Simulation summary

Task: estimate the PBEsol result for CsK2Br3 in I4/mmm.
Answer: shear modulus (Hill average) 6.72 GPa, Young's modulus (Hill average) 17.35 GPa, elastic constant C11 22.23 GPa, elastic constant C12 14.76 GPa, elastic constant C13 4.43 GPa and elastic constant C33 32.71 GPa

Q: What does PET-MAD-S 1.6+D3(BJ) (machine-learned potential) give for monoclinic Al2Ba3Ge4 in C2/m?
A: The shear modulus (Hill average) is 31.80 GPa, the Young's modulus (Hill average) is 77.84 GPa, the Poisson's ratio (Hill average) is 0.224, the longitudinal speed of sound in a polycrystal is 4.120 km/s, the transverse speed of sound in a polycrystal is 2.458 km/s and the elastic Debye temperature is 271.6 K.

Q: What does PBEsol give for monoclinic HgCd4SeTe4 in Cm (remark: doubtful: it relaxed to a cell whose proportions differ from the given one's by over 8%)?
A: The shear modulus (Hill average) is 13.67 GPa, the Young's modulus (Hill average) is 37.07 GPa, the elastic constant C11 is 65.02 GPa, the elastic constant C12 is 34.15 GPa, the elastic constant C13 is 29.50 GPa and the elastic constant C33 is 68.26 GPa.

Task: estimate the PET-OMat-S (machine-learned potential) result for monoclinic In3YLa2Te6 in C2/m.
Answer: shear modulus (Hill average) 17.29 GPa, Young's modulus (Hill average) 42.68 GPa, Poisson's ratio (Hill average) 0.234, longitudinal speed of sound in a polycrystal 2.985 km/s, transverse speed of sound in a polycrystal 1.759 km/s and elastic Debye temperature 174.8 K

Q: What does MEAM (force field) give for monoclinic Pt3Co7 in C2/m?
A: The shear modulus (Hill average) is 81.24 GPa, the Young's modulus (Hill average) is 216.8 GPa, the Poisson's ratio (Hill average) is 0.334, the longitudinal speed of sound in a polycrystal is 5.014 km/s, the transverse speed of sound in a polycrystal is 2.501 km/s and the elastic Debye temperature is 357.6 K.

Task: estimate the PET-OMAD-S (machine-learned potential) result for monoclinic PdBa2PH in P2_1/m.
Answer: shear modulus (Hill average) 17.90 GPa, Young's modulus (Hill average) 45.22 GPa, Poisson's ratio (Hill average) 0.263, longitudinal speed of sound in a polycrystal 3.173 km/s, transverse speed of sound in a polycrystal 1.800 km/s and elastic Debye temperature 204.3 K

Q: What does PET-MAD-S 1.6+D3(BJ) (machine-learned potential) give for LaAt3 in Cmcm?
A: The shear modulus (Hill average) is 11.95 GPa, the Young's modulus (Hill average) is 30.90 GPa and the Poisson's ratio (Hill average) is 0.293.

Q: What does SevenNet-l3i5 (machine-learned potential) give for Mg4Ag3Ge in R-3m?
A: The shear modulus (Hill average) is 9.17 GPa, the Young's modulus (Hill average) is 26.25 GPa, the elastic constant C11 is 85.78 GPa, the elastic constant C12 is 56.80 GPa, the elastic constant C13 is 50.45 GPa and the elastic constant C33 is 87.23 GPa.

Task: estimate the PET-OMat-S (machine-learned potential) result for rhombohedral NbZrHf2N3 in R3m (remark: doubtful: the cell is unstable against strain in DFT).
Answer: shear modulus (Hill average) 86.75 GPa, Young's modulus (Hill average) 227.9 GPa, elastic constant C11 350.5 GPa, elastic constant C12 127.2 GPa, elastic constant C13 131.9 GPa and elastic constant C33 353.7 GPa

Q: What does r²SCAN give for cubic TiS2?
A: The shear modulus (Hill average) is 34.25 GPa, the Young's modulus (Hill average) is 84.89 GPa, the elastic constant C11 is 87.17 GPa, the elastic constant C12 is 37.74 GPa, the elastic constant C44 is 42.62 GPa and the Poisson's ratio (Hill average) is 0.239.

Q: What does PBEsol give for tetragonal Cd2SPo in I-42d?
A: The shear modulus (Hill average) is 13.62 GPa, the Young's modulus (Hill average) is 37.25 GPa, the elastic constant C11 is 57.98 GPa, the elastic constant C12 is 40.77 GPa, the elastic constant C13 is 41.65 GPa and the elastic constant C33 is 56.45 GPa.

Q: What does PET-MAD-S 1.6 (machine-learned potential) give for orthorhombic AgSbS2 in Pnma?
A: The shear modulus (Hill average) is 10.59 GPa, the Young's modulus (Hill average) is 28.76 GPa, the highest zone-centre vibration of the computed cell is 325.7 cm⁻¹, the Poisson's ratio (Hill average) is 0.357, the longitudinal speed of sound in a polycrystal is 3.068 km/s and the transverse speed of sound in a polycrystal is 1.445 km/s.

Q: What does PBEsol give for AlIn2N2P in Imm2?
A: The shear modulus (Hill average) is 51.77 GPa, the Young's modulus (Hill average) is 135.4 GPa, the Poisson's ratio (Hill average) is 0.307, the longitudinal speed of sound in a polycrystal is 5.934 km/s, the transverse speed of sound in a polycrystal is 3.130 km/s and the elastic Debye temperature is 409.0 K.

Q: What does PET-OMat-S (machine-learned potential) give for monoclinic Ta2ZnO6 in C2/m?
A: The shear modulus (Hill average) is 34.75 GPa, the Young's modulus (Hill average) is 94.59 GPa, the highest zone-centre vibration of the computed cell is 842.3 cm⁻¹, the Poisson's ratio (Hill average) is 0.361, the longitudinal speed of sound in a polycrystal is 4.583 km/s and the transverse speed of sound in a polycrystal is 2.138 km/s.

Task: estimate the r²SCAN result for Rb2LiMnH6 in P-3m1.
Answer: shear modulus (Hill average) 11.25 GPa, Young's modulus (Hill average) 27.97 GPa, elastic constant C11 38.42 GPa, elastic constant C12 13.06 GPa, elastic constant C13 -1.05 GPa and elastic constant C33 65.34 GPa

Task: estimate the r²SCAN result for monoclinic Hg2ZnCdSe3Te in Cm.
Answer: shear modulus (Hill average) 16.68 GPa, Young's modulus (Hill average) 45.04 GPa, highest zone-centre vibration of the computed cell 192.3 cm⁻¹, energy of mixing from CdHg3Se3Te and CdZn3Se3Te in the R3m structure 3.847 meV/atom, Poisson's ratio (Hill average) 0.350 and longitudinal speed of sound in a polycrystal 3.275 km/s